Computed values

With r2SCAN+D3(BJ)-ATM+SOC, we obtain for the MgTaRuIr (110) surface (space group F-43m) (19.8 Å thick film) (remark: doubtful: it includes the strain energy of another functional's geometry) a surface energy of 2.9 J/m².